Computed values

formula, space group, system, functional, remark, result
Sr2Sn2SeS3, Cm, -, HSE06, -, S–neighbour distance averaged over the 6 closest atoms 3.022 angstrom; Se–neighbour distance averaged over the 6 closest atoms 3.052 angstrom
Zr4CN2, Imma, -, MS1, doubtful: it includes the strain energy of another functional's geometry, formation energy from the elements -1.35 eV per atom
SiGe, Pmma, -, HSE06, -, lattice constant a 3.931 angstrom; b-axis lattice constant 3.931 angstrom; lattice constant c 16.64 angstrom; volumetric mass density 3.902 g/cc; average nearest-neighbour interatomic distance 2.394 angstrom; d_min (non-H atoms only) 2.374 angstrom
Mg3Cd3S5Se, Pm, "magnesium-site bismuth (site 3 of 3), site fraction 1/6", LDA, doubtful: it includes the strain energy of another functional's geometry, ΔE_sub 4.06 eV
MnTe2, P-3m1, -, r2SCAN+rVV10, -, Poisson's ratio (Hill) 0.329
Zn2MnNbO6, P1, -, r2SCANh, -, net spin moment 0.40 Bohr magnetons per atom
Mg3Y3CuZn2, P-62m, -, PET-OMat-S (machine-learned potential), -, formation energy from the elements -0.28 eV per atom
Hf2Ti2Te3S3Se2, P1, -, rev-vdW-DF2, -, volumetric mass density 6.174 g/cc; average nearest-neighbour interatomic distance 2.561 angstrom; lattice constant a 7.232 angstrom; b-axis lattice constant 7.281 angstrom; lattice constant c 7.368 angstrom; S–neighbour distance averaged over the 3 closest atoms 2.493 angstrom